DFT results

When rutile SnO2 [P42/mnm] (+0.75% uniaxial strain along [100]) is calculated with GGA-PBEsol (remark: doubtful), the lowest zone-center optical phonon frequency (negative if imaginary) is 105.3 cm^-1.

When perovskite CsCdF3 is calculated with GGA-PBEsol, the cell volume per atom is 18 A^3/atom.

When RbVGe3O8 [Cm] is calculated with r²SCAN, the maximum local spin moment is 1.770 Bohr magnetons.

When WMo3Te8 [Pm] is calculated with optB88-vdW (remark: doubtful: it includes the strain energy of another functional's geometry), the E_f is -0.2 eV per atom.